Computed values

* BiIn₂O₂F₅ (No. 62): r2SCAN+rVV10 net spin moment 0.0 μ_B/atom
* Gd5IrTe4 (I4/m), (110) surface: r2SCAN+rVV10 WF 3.3 eV
* Mg₂IrZn (No. 225): r2SCAN+rVV10 ΔEf -0.3 eV atom⁻¹
* BaGeN₂ (No. 64), carriers: electrons: HSE06 with spin-orbit coupling where it matters, over all directions me* 0.35 m₀